{"formula": "In5AlP6", "sg": "Pm", "case": "+1% biaxial strain parallel to (001)", "xc": "SevenNet-0 (machine-learned potential)", "energy relative to the unstrained cell [meV/atom]": 1.762, "mean in-plane stress, positive in tension [GPa]": 1.099}
{"formula": "Ti2TaNi2Al11", "sg": "P4mm", "case": "+3% biaxial strain parallel to (100)", "xc": "EAM (force field)", "energy relative to the unstrained cell [meV/atom]": 3.905, "mean in-plane stress, positive in tension [GPa]": 1.134}
{"formula": "ordered In0.5Sc0.5N", "sg": "Pna2_1", "case": "+2.4% strain along the [100] axis, no transverse cell relaxation", "xc": "PET-OMAD-S (machine-learned potential)", "energy relative to the unstrained cell [meV/atom]": 5.402, "uniaxial stress, positive in tension [GPa]": 4.753}
{"formula": "Sr2ZrRuO6", "sg": "I4/m", "case": "-1.6% biaxial strain parallel to (100)", "xc": "MACE-MPA-0 (machine-learned potential)", "energy relative to the unstrained cell [meV/atom]": 5.702, "mean in-plane stress, positive in tension [GPa]": -4.303}
{"formula": "CoNiSi4", "sg": "R-3m", "case": "-2% biaxial strain in the (0001) plane", "xc": "PET-OMat-S (machine-learned potential)", "energy relative to the unstrained cell [meV/atom]": 7.714, "mean in-plane stress, positive in tension [GPa]": -4.825}
{"formula": "ordered In0.875Al0.125As", "sg": "Pmm2", "case": "+3% biaxial strain parallel to (001)", "xc": "r2SCAN", "energy relative to the unstrained cell [meV/atom]": 12.11, "mean in-plane stress, positive in tension [GPa]": 2.264}
{"formula": "wurtzite ZnSe", "case": "-1.2% biaxial strain parallel to (10-10)", "xc": "PBE", "energy relative to the unstrained cell [meV/atom]": 2.419, "mean in-plane stress, positive in tension [GPa]": -1.296}
{"formula": "CsY2CAs", "sg": "P4mm", "case": "-1% biaxial strain parallel to (001)", "xc": "PET-MAD-S 1.6 (machine-learned potential)", "energy relative to the unstrained cell [meV/atom]": 2.254, "mean in-plane stress, positive in tension [GPa]": -1.048}